compound	space group	system	method	remark	IP [eV]
MoCa2N3	P-1	(100) face, 9.8 Å film	r2SCAN	-	2.66
CrBa2O3F	P4/nmm	(100) face, 7.9 Å film	PBEsol	-	1.71
LiKO	Cmce	(001) face, 9.6 Å film	r²SCAN+D3(BJ)-ATM	-	4.28
KAsF6 (potassium hexafluoroarsenate)	C2/m	(001) face, 4.2 Å film	LDA	-	9.60
wolframite-type GaTaO4	P2/c	(001) surface, 12.4 Å film	LDA	-	7.02
Mo4S5Se2Te	-	Sb_Se defect (site 2 of 2) in a sheet, 1 in 8	HSEsol	doubtful	5.65
cubic potassium hexafluorogermanate	-	(110) face, 8.7 Å film	WC	-	8.32
AlZnPS	R3m	(11-20) face, 17.2 Å film	LDA	-	5.96
PdKH	Cmcm	(100) face, 8.2 Å film	HSE06	-	3.88
ZnCdMg2Se4	Cm	(010) face, 4.2 Å film	LDA	-	6.41
Sb2AsS2	-	two-dimensional crystal	GAM	-	4.39
Al2SiS	I-42d	(110) face, 3.9 Å film	HISS	-	5.75